| Compound | Symmetry | Case | measured | Theory | Heat of formation [eV per atom] |
|---|---|---|---|---|---|
| Zr2MoO7 | C2/c | - | - | r2SCAN+rVV10 | -3.02 |
| CuFFeH2O3 | P1, no. 1 | - | - | r2SCAN+U+rVV10 | -1.41 |
| AuCuGe | F-43m, no. 216 | - | - | DFT (r2SCAN) | 0.14 |
| Sc2W | P4/nmm, no. 129 | - | - | DFT (r2SCAN) | 0.08 |
| AgCa2Ni | C2/m, no. 12 | - | - | DFT (r2SCAN) | -0.21 |
| AlO4SbSr | P21/c, no. 14 | - | - | DFT (r2SCAN) | -2.56 |
| W9C | Pmn21 | - | - | DFT (r2SCAN) | 0.03 |
| Rh2SbTe6 | Pm | - | - | r2SCAN+rVV10 | -0.31 |
| anatase O2Ti | I41/amd, no. 141 | - | formation enthalpy = -938.7 kJ/mol (anatase, 298.15 K) | DFT (r2SCAN) | -3.33 |
| MgRu2Se5 | C2/m, no. 12 | - | - | r2SCAN+rVV10 | -0.60 |
| O4SrTa2 | Pbcm, no. 57 | spin-paired calculation | - | DFT (r2SCAN) | -2.87 |
| CuLaSiTa | Pmma, no. 51 | - | - | DFT (r2SCAN) | -0.43 |
| NaO6TaU | Pnma, no. 62 | - | - | r2SCANh | -3.00 |
| Al2Cu3O12Os2Sr | Pn-3, no. 201 | - | - | r2SCAN+U | -1.89 |
| AlCa3O12TbTi3 | Pc, no. 7 | - | - | B3LYP | -3.49 |
| Bi3ScSn2 | R-3m, no. 166 | - | - | r2SCAN+rVV10 | -0.14 |
| CuGeIn2O6 | P21/c, no. 14 | - | - | DFT (r2SCAN) | -1.58 |
| O4SnSr3 | Pa-3, no. 205 | - | - | DFT (r2SCAN) | -2.59 |
| TiMo3 | Fm-3m | - | - | DFT (r2SCAN) | -0.10 |
| CdNa4NiO3 | P4/mmm, no. 123 | - | - | DFT (r2SCAN) | -1.09 |
| AlCdRuSc4Tc | P4/mmm, no. 123 | - | - | DFT (r2SCAN) | -0.46 |
| La2P4Zn3 | P63/mmc, no. 194 | - | - | r2SCAN+rVV10 | -0.97 |
| GaMnPd2 | I4/mmm, no. 139 | - | GaMnPd2 (L21, Fm-3m): formation enthalpy = -218 kJ/mol, or -0.565 eV/atom | DFT (r2SCAN) | -0.59 |
| Ga2O(CN2)2 | Cmc21 | - | - | r2SCAN+rVV10 | -0.38 |